DFT results

formula  space group  theory  computed energy gap [eV]  experiment
4Hc-TaSe2  P63mc  PBE  0.00  TaSe2 (phase not stated): band gap 0 eV (a metal, no gap)